At the DFT-HSE06 level, La on Zr's site next to interstitial H in ZrSiO4 (I41/amd) (charge -1, spin 1/2, about C1 symmetry, nucleus: O with 1 Si at 1.61 Å and 2 Zr at 2.18 to 2.21 Å, 2.21 Å from the atom with the most spin) (remark: this charge is never the stable one) shows a smallest-magnitude principal value of the ¹⁷O hyperfine tensor of 1.06 MHz, an oxygen-17 hyperfine interaction tensor eigenvalue with the middle absolute value of 7.79 MHz, a ¹⁷O principal hyperfine coupling constant (largest in magnitude) of 8.23 MHz and a core-polarization contribution to the ¹⁷O isotropic hyperfine coupling constant of 0.98 MHz.